Simulation summary

B$_{31}$Co$_{32}$Ir (Cm) / DFT-r2SCAN (remark: the magnetic order is undecided) / largest atom-resolved magnetic moment: 0.72 μ_B / saturation magnetization: 0.02 T / abs((N_↑ − N_↓)/(N_↑ + N_↓)) at E$_F$: 9 %
MnCu3As2 (P4/nmm) / DFT-r2SCAN / largest atom-resolved magnetic moment: 3.92 μ_B / saturation magnetization: 0.00 T / abs((N_↑ − N_↓)/(N_↑ + N_↓)) at E$_F$: 0.00 % / energetic preference for ferromagnetism over the lowest-lying alternative ordering: -96.6 meV per magnetic atom
Cr$_2$F$_{13}$K$_3$V$_2$ (I4/mmm) / DFT-r2SCAN (remark: the magnetic order is undecided) / largest atom-resolved magnetic moment: 2.34 μ_B / saturation magnetization: 0.00 T / abs((N_↑ − N_↓)/(N_↑ + N_↓)) at E$_F$: 0.00 % / energetic preference for ferromagnetism over the lowest-lying alternative ordering: -9 meV per magnetic atom
BaGdO$_2$ (R-3m) / DFT-r2SCAN / largest atom-resolved magnetic moment: 6.89 μ_B / saturation magnetization: 0.00 T / abs((N_↑ − N_↓)/(N_↑ + N_↓)) at E$_F$: 0.00 % / energetic preference for ferromagnetism over the lowest-lying alternative ordering: -8 meV per magnetic atom
Al$_3$CuLa$_4$O$_{12}$ (P-1) / DFT-r2SCAN / largest atom-resolved magnetic moment: 1.05 μ_B / saturation magnetization: 0.00 T / energetic preference for ferromagnetism over the lowest-lying alternative ordering: -5 meV per magnetic atom
Th3MnSi5 (P6/mmm) / DFT-r2SCAN / largest atom-resolved magnetic moment: 2.83 μ_B / saturation magnetization: 0.00 T / abs((N_↑ − N_↓)/(N_↑ + N_↓)) at E$_F$: 0.00 % / energetic preference for ferromagnetism over the lowest-lying alternative ordering: -69 meV per magnetic atom
Mn3Fe2Ge2Si (Ibam) / DFT-r2SCAN / largest atom-resolved magnetic moment: 3.11 μ_B / saturation magnetization: 1.47 T / abs((N_↑ − N_↓)/(N_↑ + N_↓)) at E$_F$: 52 % / energetic preference for ferromagnetism over the lowest-lying alternative ordering: 39 meV per magnetic atom
BiCl$_4$Fe (P4/nnc) / DFT-r2SCAN / largest atom-resolved magnetic moment: 3.41 μ_B / saturation magnetization: 0.00 T / energetic preference for ferromagnetism over the lowest-lying alternative ordering: -5 meV per magnetic atom
MnFe3GeTe2Br2 (P3m1) / DFT-r2SCAN (remark: the magnetic order is undecided) / largest atom-resolved magnetic moment: 4.56 μ_B / saturation magnetization: 0.11 T / abs((N_↑ − N_↓)/(N_↑ + N_↓)) at E$_F$: 50 % / energetic preference for ferromagnetism over the lowest-lying alternative ordering: 0.0 meV per magnetic atom
C$_4$CrTi$_3$ (C2/m) / DFT-r2SCAN (remark: the magnetic order is undecided) / largest atom-resolved magnetic moment: 1.72 μ_B / saturation magnetization: 0.26 T / abs((N_↑ − N_↓)/(N_↑ + N_↓)) at E$_F$: 48 % / energetic preference for ferromagnetism over the lowest-lying alternative ordering: -2.4 meV per magnetic atom
CrFeGaO$_4$ (P4$_1$22) / r2SCAN+U / largest atom-resolved magnetic moment: 3.46 μ_B / saturation magnetization: 0.00 T / energetic preference for ferromagnetism over the lowest-lying alternative ordering: -28 meV per magnetic atom
Ba$_2$CmMoO$_6$ (P-1) / r2SCAN+U / largest atom-resolved magnetic moment: 6.28 μ_B / saturation magnetization: 0.00 T / energetic preference for ferromagnetism over the lowest-lying alternative ordering: -14 meV per magnetic atom